Calculated properties

| crystal | case | theory | remark | result |
|---|---|---|---|---|
| bare amorphous InGaZnO4 | surface O atom (bonded to Ga and In, and to Al of the adsorbate; 0.1 Å below the adsorbate-free surface's top heavy atom) beside intact adsorbed AlMe3, coverage 0.86 per nm² | r2SCAN+rVV10 | one small patch, and a learned potential made the glass; at best metastable, as a reacted form is lower | bond length d(O-Ga) 1.81 Å; bond length d(O-In) 2.12 Å; substrate–adsorbate bond distance d(O–Al) 1.80 Å |
| adsorbed Cu cluster of size n = 3 on an isolated MoS₂ monolayer with a 1/16 fraction of S vacancies in its top S plane | lowest form found, unreacted with the surface | GGA-PBEsol | the same calculation in r2SCAN+rVV10 missed its lab check | E_form per atom (vs. bulk metal) 1.07 eV; cluster binding energy per atom with respect to atoms in vacuum (> 0 if bound) 3.00 eV |
| amorphous HfO₂ film surface with an areal OH density of 6.7/nm² | reaction O-H* + Hf(NMe2)4 → O-Hf(NMe2)3* + HNMe2 (Hf(NMe2)4 = tetrakis(dimethylamido)hafnium) at a full inhibitor layer of ethanol (bound by EtOH + OH* → C2H5O* + H2O; 5.9 per nm²), less one molecule per cell,, 1.19 nm² cell | ωB97M-V//r2SCAN+rVV10 | not checked against measurements; an unconfirmed saddle; one patch of a glass that a learned potential made | ΔE‡ relative to the separated reactants -0.20 eV; energy barrier with respect to the adsorbed state 0.77 eV; shift of the transition-state energy by the inhibitor, inhibited less uninhibited surface, each at its best site 1.93 eV |
| ZnEt2 adsorbed on Mo(110), with half a layer of O in threefold hollows (2×1) | coverage 0.89 per nm², intact | rev-vdW-DF2 | not checked against measurements; at best metastable, as a reacted form is lower in r2SCAN+rVV10 | adsorption energy (negative if bound) -1.01 eV |
| uncovered (110) face of tungsten | N atom (in H7NSi3; bonded to 3 Si, and to W of the surface) of reacted trisilylamine (split into H8NSi3 (on W) and H (on W)), coverage 0.88 per nm² | PBEsol ΔSCF on r2SCAN+rVV10 geometries | its lab check passed, but had no case like this; other products may be lower | N 1s BE (vs. EF, one-point calibration to experiment) 397.58 eV |
| CoH(PF₃)₃* on Si-terminated CoSi₂(111) | - | r2SCAN+rVV10//rev-vdW-DF2 | the same calculation in rev-vdW-DF2 missed its lab check | formation energy relative to Co(s), HF(g), PH₃(g) and H₂(g) -7.67 eV |
| reactant complex (RC) of the protolysis SiH₂Cl₂(g) + (CH₃)₂NNH₂(g) → SiHCl₂NHN(CH₃)₂(g) + H₂(g) | singlet | PBE0-D3(BJ)//ωB97X-D3(BJ) | not checked against measurements | enthalpy relative to the separated reactants at 298 K -35.1 kJ mol⁻¹ |
| rhombohedral lanthanum aluminate | Si–Sr complex (Si_Al–Sr_La), charge 0, C1 symmetry, atom: the defect's Si, with 6 O as neighbours | r²SCAN | - | largest wavenumber from the one-atom partial Hessian (rest of the lattice frozen) 490 cm-1; Einstein wavenumber along the intermediate principal axis (all other atoms fixed) 485 cm-1; single-atom vibrational frequency in the softest direction with all other atoms frozen 478 cm-1 |
| N* on clean GaAs(110) | coverage 0.74 per nm² | HSE06-D3//r2SCAN+rVV10 | the same calculation in r2SCAN+rVV10 missed its lab check; a bond of the surface opens | adsorption energy (negative if bound) -3.14 eV; adsorption energy relative to ½ N₂ 1.76 eV |
| addition MoO₂I₂(g) + SiH₄(g) → MoO(SiH₃)(OH)I₂(g) | - | transition-state theory with Eckart tunneling on ωB97M-V//ωB97X-D3(BJ) | not checked against measurements; may be far slower at low pressure | log₁₀ reaction probability per collision (100 °C, high-pressure limit) -27.9; log₁₀ reaction probability per collision (200 °C, high-pressure limit) -23.0; log₁₀ reaction probability per collision (300 °C, high-pressure limit) -19.7; log₁₀ reaction probability per collision (400 °C, high-pressure limit) -17.3 |
| layered hexagonal polymorph of Al₀.₇₅Sc₀.₂₅N (kept unbuckled) with magnesium on 12.5% of the metal sites and 4.17% of the nitrogen sites vacant for charge balance | stress-free, one quasi-random Al30Sc12Mg6N46 cell | r²SCAN | not checked against measurements | a 3.438 Å; c-axis lattice parameter 4.280 Å |
| gas-phase reaction Hf(NiPr2)4 → Hf(NiPr2)3 + NiPr2 | - | PBE0-D3(BJ) | not checked against measurements; the functionals disagree widely | bond dissociation energy at 298 K (as an enthalpy) 342.4 kJ mol⁻¹; ΔS of reaction at T = 298 K and p = 1 bar 244 J/(mol K) |